DFT results

According to MACE-MPA-0 (machine-learned potential), Mo<sub>2</sub>Co<sub>3</sub>Pt [P-6m2] (remark: without LO-TO splitting) has a top optical phonon of 188 cm-1.
According to HISS, Ga<sub>6</sub>P<sub>2</sub>As<sub>3</sub>Sb [P-4m2] has a calculated band gap of 1.71 eV.
At the PBEsol level, AuGaSTe [Cc] shows an energy of formation of -0.28 eV/atom.
At the HSE06 level, MoPt [P4/mmm] shows a density of states within about 0.2 eV of the Fermi level of 0.671 states/eV per atom and a mean Fermi velocity of 5.311 10⁵ m/s.
At the AM05 level, RbInS<sub>2</sub> [I4/mcm] shows an energy of formation of -0.87 eV/atom.
At the HISS level, AgCuAl<sub>2</sub>S<sub>4</sub> [I-42m] (keeping the AgCuAl<sub>2</sub>Se<sub>4</sub> lattice) shows a calculated smallest direct gap of 2.692 eV.
At the PET-OMat-S (machine-learned potential) level, Bi3Sb2Te [P-3m1] (remark: doubtful: it relaxed to a cell whose proportions differ from the given one's by over 8%) shows a lowest optical phonon at the zone centre (negative if imaginary) of -36.71 cm⁻¹.
At the r2SCAN+rVV10+SOC level, CsPb<sub>2</sub>F<sub>5</sub> [I4/mmm] (ε = +1.6% along [100], all other strain components zero) shows a calculated band gap of 3.57 eV.
At the HSE06 level, VAu<sub>5</sub> [P2/m] ((001) in-plane biaxial strain of -0.75%) shows a volume of 17.4 Å³/atom.
According to HSE06, Ge<sub>2</sub>Sn<sub>4</sub>SiC [Amm2] has a bulk modulus of 64 GPa.
According to r2SCAN, PtIn<sub>2</sub> [Fm-3m] ((111) plane strained biaxially by +2.4%, remaining dimensions unchanged) has a density of states within about 0.2 eV of the Fermi level of 0.380 states/eV per atom, a mean Fermi velocity of 11.45 10⁵ m/s, an energy relative to the unstrained cell of 17.38 meV/atom and a mean in-plane stress, positive in tension of 4.949 GPa.
At the r2SCAN+rVV10 level, TiSn<sub>2</sub>Se<sub>6</sub> [C2/m] ((001) in-plane biaxial strain of -1%) (remark: without LO-TO splitting) shows a top optical phonon of 274 cm-1.
At the LDA level, Zr2TaC2N [I4/mmm] shows a density of states within about 0.2 eV of the Fermi level of 0.291 states/eV per atom.
At the r2SCAN+SOC level, ordered Hf<sub>0.5</sub>Ti<sub>0.5</sub>Au [P4mm] (P = 7.5 GPa) shows a density of states within about 0.2 eV of the Fermi level of 0.473 states/eV per atom and a mean Fermi velocity of 4.567 10⁵ m/s.
At the PBEsol level, Ac4N2Te3 [C2/m] shows a shear modulus (Hill average) of 22.79 GPa, a Young's modulus (Hill average) of 58.11 GPa, a Poisson's ratio (Hill average) of 0.275, a longitudinal speed of sound in a polycrystal of 3.041 km/s and a transverse speed of sound in a polycrystal of 1.694 km/s.
According to r2SCAN, ordered CdSn<sub>0.5</sub>Si<sub>0.5</sub>As<sub>2</sub> [I-4] has a lowest optical phonon at the zone centre (negative if imaginary) of 47.16 cm⁻¹, a mean lattice thermal conductivity at 300 K of 6.713 W/(m K), a lattice thermal conductivity across the c axis at 300 K of 6.959 W/(m K), a lattice thermal conductivity along the c axis at 300 K of 6.220 W/(m K) and a mean lattice thermal conductivity at 300 K with a single isotope of each element of 6.817 W/(m K).